PBEsol run on LiPbIrH6 (F-43m, #216) finished: formation energy from the elements = -0.19 eV/atom
r2SCAN run on YNi2Ge (P6_3/mmc, #194) finished: formation energy from the elements = -0.61 eV/atom